| crystal | space group | system | method | remark | result |
|---|---|---|---|---|---|
| Si | - | N interstitial defect, charge 0, spin 1/2, about Cs symmetry, nucleus: Si with 4 Si at 2.36 to 2.45 Å, 5.66 Å from the atom with the most spin | hybrid DFT (HSE06) | - | integrated spin magnetization in the atom's Voronoi volume 0.060 electrons; atomic s spin population ρ<sub>s</sub> (PAW sphere) 0.010 electrons; net p-electron spin within the atom's projector augmented-wave sphere 0.021 electrons |
| monoclinic HfO2 | P21/c | interstitial B, charge +2, spin 1/2, about C1 symmetry, nucleus: Hf with 7 O at 2.05 to 2.27 Å, 2.91 Å from the atom with the most spin | r2SCAN on HSE06 geometries | this charge is never the stable one | integrated spin magnetization in the atom's Voronoi volume 0.096 electrons |